Calculations on the reaction SiH4(g) → SiH3* + H* (dissociative adsorption) at the two atoms of one dimer (bare Si and bare Si) on clean Si(001)-2×1, strained by −3.0% in its plane (2.22 nm² cell) with rev-vdW-DF2//r²SCAN+rVV10 (remark: not checked against measurements) yield an adsorption energy before reaction (negative if bound) of -0.37 eV and a reaction energy (from the separated reactants to the product) of -1.98 eV.
Calculations on the reaction Ru(chd)(CO)3 → Ru(chd)(CO)2* + CO (neutral ligand's displacement; chd = 1,3-cyclohexadiene) on α-cristobalite SiO2(101) with 4.9 single silanols per nm² (1.63 nm² cell) with rev-vdW-DF2//r²SCAN+rVV10 (remark: not checked against measurements) yield an adsorption energy before reaction (negative if bound) of -0.55 eV, a reaction energy (from the separated reactants to the separated products) of 1.00 eV, a reaction energy (from the separated reactants to the separated products, at the best site found) of 0.84 eV, a reaction energy (from the separated reactants to the adsorbed products, before desorption) of 0.84 eV and a desorption energy of the gaseous product of 0.16 eV.